compound  space group  system  functional  remark  result
HfO₄Si  I4₁/amd  hydrogen incorporated on the oxygen sublattice  hybrid DFT (HSE06)  this charge state isn't settled  shortest H–Hf bond length, q = -2 1.86 Å; H off-site displacement, q = -2 1.07 Å; shortest H–Si bond length, q = -3 1.77 Å; H off-site displacement, q = -3 1.08 Å
polar orthorhombic HfO₂  Pca2₁  hydrogen incorporated on the oxygen sublattice, lattice site of multiplicity 4 and Wyckoff letter a, bonded to 4 Hf and 3 O, bond lengths averaging 2.33 Å  DD-RSH-CAM  this charge state isn't settled  shortest H–Hf bond length, q = -3 1.98 Å; H off-site displacement, q = -3 1.50 Å